First-principles data

Compound; Space group; System; Method; Result
Nb4CN3; #166; +1.5% shear strain between [0001] and [1-100]; DFT (PBEsol); "mean distance to the nearest neighbour 2.175 Å; shortest distance from C to its first shell of neighbours 2.171 Å; longest distance from C to its first shell of neighbours 2.176 Å"
LaN; Fm-3m; on the lattice of LaO; DFT (PBEsol); "mean distance to the nearest neighbour 2.550 Å; mean distance from the N site to its 6 nearest neighbours 2.550 Å"
Hf2TiVO8; #12; -2.4% biaxial strain in the (001) plane, other dimensions held; DFT (PBEsol); "mean distance to the nearest neighbour 1.928 Å; shortest distance from O to its first shell of neighbours 1.878 Å; longest distance from O to its first shell of neighbours 2.047 Å"
IrCo2; C2/c; -2.25% biaxial strain in the (001) plane, other dimensions held; DFT (PBE); "mean distance to the nearest neighbour 2.512 Å; shortest distance from Co to its first shell of neighbours 2.511 Å; longest distance from Co to its first shell of neighbours 2.564 Å"
Li4NCl; #166; -3% biaxial strain in the (0001) plane, other dimensions held; DFT (PBEsol); "mean distance to the nearest neighbour 2.038 Å; shortest distance from Cl to its first shell of neighbours 2.443 Å; longest distance from Cl to its first shell of neighbours 2.443 Å"
Y3In2Al3N8; #8; -2.4% biaxial strain in the (001) plane, other dimensions held; DFT (PBEsol); "mean distance to the nearest neighbour 2.152 Å; shortest distance from N to its first shell of neighbours 2.075 Å; longest distance from N to its first shell of neighbours 2.391 Å"
HfTi4N5; Immm; +2.4% shear strain between [010] and [001]; DFT (PBE); "mean distance to the nearest neighbour 2.133 Å; shortest distance from N to its first shell of neighbours 2.116 Å; longest distance from N to its first shell of neighbours 2.209 Å"
TiSiS2; Pmm2; +1.5% uniaxial strain along [100], other dimensions held; PBE+D3(BJ); "mean distance to the nearest neighbour 2.455 Å; shortest distance from Ti to its first shell of neighbours 2.506 Å; longest distance from Ti to its first shell of neighbours 2.529 Å"
GeS; -; nanosheet; DFT (PBEsol); "mean distance to the nearest neighbour 2.352 Å; height between the outermost atoms 2.376 Å; lattice constant a 3.829 Å; mean distance from the Ge site to its 5 nearest neighbours 2.637 Å"
ordered Ta0.5Nb0.5N; #164; +2.4% biaxial strain in the (0001) plane, other dimensions held; DFT (PBE); "mean distance to the nearest neighbour 2.242 Å; shortest distance from Nb to its first shell of neighbours 2.243 Å; longest distance from Nb to its first shell of neighbours 2.259 Å"
Bi2Sb2Se3Te3; Cm; +1.12% shear strain between [001] and [010]; PBE+D3(BJ); "mean distance to the nearest neighbour 2.900 Å; shortest distance from Bi to its first shell of neighbours 2.914 Å; longest distance from Bi to its first shell of neighbours 3.159 Å"
LuPO4; #141; on the lattice of LuVO4; DFT (PBEsol); "mean distance to the nearest neighbour 1.699 Å; mean distance from the P site to its 4 nearest neighbours 1.571 Å"